Calculated properties

Crystal  Symmetry  System  Method  Remark  Result
monoclinic zirconia  No. 14  complex of a hydrogen interstitial and fluorine on the oxygen site, charge +1, spin 1/2, on the O site with 3 Zr at a mean 2.09 Å, about C1 symmetry, nucleus: Zr with 7 O at 2.05 to 2.25 Å, 3.34 Å from the atom with the most spin  HSE06  not checked against measurements; this charge is never the stable one  quadrupole coupling eQVzz/h of ⁹¹Zr -30.3 MHz; field-gradient asymmetry η 0.59
ordered Hf0.5Zr0.5O2  No. 7  oxygen vacancy, polar orthorhombic phase, Hf and Zr in alternate (001) planes, charge +1, spin 1/2, on the O site with 1 Hf and 2 Zr at a mean 2.11 Å, about C1 symmetry, nucleus: Zr with 6 O at 2.01 to 2.25 Å, 3.94 Å from the atom with the most spin  DD-PBE0 on HSE06 geometries  -  quadrupole coupling eQVzz/h of ⁹¹Zr -40.6 MHz; net spin on the atom (in its Voronoi cell) 0.152 electrons